Calculated properties

Task: estimate the DFT (r2SCAN) result for tetragonal MgZr<sub>8</sub> [I4/mmm].
Answer: 400–700 nm absorption cross section per volume of a sphere in water in the small-particle limit 15 μm²/μm³ and 700–1350 nm absorption cross section per volume of a sphere in water in the small-particle limit 4.5 μm²/μm³